Simulation summary

## decomposition of chemisorbed or physisorbed SiF2I to surface-bound SiFI and F on Si/Ti-terminated Ti5Si3(0001)
harmonic transition-state theory on rev-vdW-DF2 results
remark: this method missed its lab check on barriers; the program warned about an electronic state; the barrier may be too low, as DFT didn't follow the whole path
base-10 logarithm of the forward reaction rate constant in s⁻¹ at 200 °C: 7.6
base-10 logarithm of the forward reaction rate constant in s⁻¹ at 300 °C: 8.6
base-10 logarithm of the forward reaction rate constant in s⁻¹ at 400 °C: 9.2
log10(k_rev/s⁻¹) at 300 °C, per site at unit coverages: -0.8

## single GaSe sheet on a polar monolayer In2Te3 substrate of the α-In2Se3 structure type, (2×2)/(√3×√3)R30° supercell, polar layer strained to match, polarization pointing away from GaSe on its octahedral side
rev-vdW-DF2 results
remark: not checked against measurements
voltage of the top-side vacuum with respect to the bottom-side vacuum: -0.735 V

## gaseous Fe(acac)2, name: bis(acetylacetonato)iron
binary-encounter-Bethe (BEB) theory on G0W0 levels//ωB97X-D3(BJ) results
remark: not checked against measurements
total electron impact ionisation cross-section at 50 eV: 32.4 Å²
total electron impact ionisation cross-section at 70 eV: 35.1 Å²
total electron impact ionisation cross-section at 100 eV: 35.1 Å²
total electron impact ionisation cross-section at 200 eV: 29.1 Å²
total electron impact ionisation cross-section at 500 eV: 17.8 Å²
total electron impact ionisation cross-section at 1000 eV: 11.0 Å²

## amorphous In-Ga-Zn-O (In:Ga:Zn = 1:2:1), O atom (bonded to 1 In and 3 Ga; 3.25 Å from the defect) at an O vacancy with one H 3.5 Å away (charge -1; as H on metal; the missing O was bonded to 1 In and 2 Ga; the metals nearest to the vacant site are In at 1.5 Å, Ga at 1.7 Å, In at 2.6 Å, Ga at 2.9 Å and Ga at 3.2 Å)
r²SCAN results
remark: not checked against measurements; a learned potential made the glass; metals trap two of the electrons, and in HSE06 such forms are almost never as stable as charge +1; without the cell's charged background, about 0.2 eV higher per unit of positive charge; with the core hole its sign may differ
O 1s XPS binding energy shift (initial-state approximation) referenced to the mean of all O sites in the defect-free film: -0.17 eV
initial-state ΔBE(O 1s) vs. the same atom without the defect: -0.12 eV

## CH3C(C)CH2* → CH2C(C)CH2* + H* on D0₂₃-ZrAl3(110), Al-terminated
r2SCAN+rVV10//rev-vdW-DF2 results
remark: not checked against measurements
reaction energy at infinite separation of the adsorbed species: -0.02 eV

## monoclinic HfO2 [P2_1/c], C–Nb defect pair (CO–NbHf), charge -2, spin 1/2, on the O site with 4 Hf at a mean 2.20 Å, about C1 symmetry, nucleus: O with 3 Hf at 2.12 to 2.14 Å and 1 Nb at 2.36 Å, 2.36 Å from the atom with the most spin
HSE results
¹⁷O A-tensor eigenvalue of smallest magnitude: -4.04 MHz
¹⁷O A-tensor eigenvalue of intermediate magnitude: -5.32 MHz
¹⁷O principal hyperfine coupling constant (largest in magnitude): -11.0 MHz
A_iso^core(¹⁷O): 0.75 MHz

## adsorbate-free In0.5Ga0.5As(110), recoil ejection of Ga from the surface, Ga sitting 0.84 Å below the top atom, 3-fold coordinated to substrate As, one run after a 6.373 eV kick straight out along the normal, lateral cell area 1.46 nm², 0 K
r2SCAN molecular dynamics results
upward displacement of the Ga atom at 13.94 fs: 0.57 angstrom
upward displacement of the Ga atom at 25.76 fs: 1.02 angstrom
upward displacement of the Ga atom at 41.8 fs: 1.55 angstrom
upward displacement of the Ga atom at 59.58 fs: 2.08 angstrom
upward displacement of the Ga atom at 75.15 fs: 2.53 angstrom
upward displacement of the Ga atom at 95.26 fs: 3.06 angstrom

## lone gallium atom on a free-standing one-layer 1H-WSe2 membrane with one missing Se atom in the top face
rev-vdW-DF2 on r2SCAN+rVV10 geometries results
remark: the same calculation in r2SCAN+rVV10 missed its lab check
energy relative to an adatom on the pristine sheet at its deepest site: -0.91 eV

## SiO2(101) surface (α-cristobalite) bearing 4.9 OH/nm² as single silanols, reaction O-H* + O-ZrCl3* → (O)2ZrCl2* + HCl (later ligand exchange; following O-H* + ZrCl4 → O-ZrCl3* + HCl; the grafted Zr is bonded to one O and one OH of the surface), 1.63 nm² supercell
rev-vdW-DF2//r2SCAN+rVV10 results
remark: not checked against measurements
reaction energy to the separated products: 0.65 eV
reaction energy to the adsorbed products, before desorption: 0.49 eV
energy needed to release the adsorbed product into the gas phase: 0.16 eV

## breaking of the Ga-N bond in a cluster model of GaN, GaCl2(H2O)-NH2, on reaction with HCl in the aqueous phase, reactants plus 3 explicit H2O, preformed etchant complex conc. 1 M, incoming group attaches to the metal first
B3LYP-D4/C-PCM results
remark: this method missed its lab check; the metal has fewer neighbors than in many solids, so may react far more easily than its film; the metal may hold too few waters; ωB97M-V's barriers on metals are below measured ones
increase in Gibbs energy at 25 °C across the pair of points setting the barrier in ωB97M-V: 49.1 kJ mol⁻¹

## amorphous GaZnO_x (Ga/Zn = 1/1), O atom (bonded to 1 Ga and 3 Zn; 3.63 Å from the defect) at interstitial H (charge -1; as H on metal; nearest metals Zn at 1.7 Å, Ga at 1.8 Å, Zn at 2.6 Å, Ga at 2.7 Å and Zn at 2.7 Å)
r²SCAN results
remark: such values missed their lab check; a learned potential made the glass; usually not the lowest form at this charge
NQCC C_Q for ¹⁷O: -3.69 MHz
asymmetry parameter of the nuclear quadrupole interaction: 0.83

## amorphous Ga2O3, O atom (bonded to 3 Ga; 2.99 Å from the defect) at an O vacancy holding one H (charge +1; as H on metal; the missing O was bonded to 3 Ga; nearest metals Ga at 1.7 Å, Ga at 1.9 Å, Ga at 2.3 Å, Ga at 3.0 Å and Ga at 3.7 Å)
r²SCAN results
remark: not checked against measurements; a learned potential made the glass; without the cell's charged background, about 0.2 eV higher per unit of positive charge; with the core hole its sign may differ
O 1s XPS binding energy shift (initial-state approximation) referenced to the mean of all O sites in the defect-free film: 0.72 eV
initial-state ΔBE(O 1s) vs. the same atom without the defect: 0.40 eV